First-principles data

crystal; symmetry; case; theory; result
NiAl6; R-3m; -3.6% biaxial strain in the (0001) plane, other dimensions held; PBEsol; "mean nearest-neighbour distance 2.593 Å; minimum first-shell coordination distance d_min of Al 2.432 Å; d_max from Al to its first coordination shell 2.821 Å"
wurtzite GaN; -; +3% biaxial (0001) strain at constant perpendicular cell length; PBE; "mean nearest-neighbour distance 1.996 Å; minimum first-shell coordination distance d_min of Ga 1.996 Å; d_max from Ga to its first coordination shell 2.014 Å"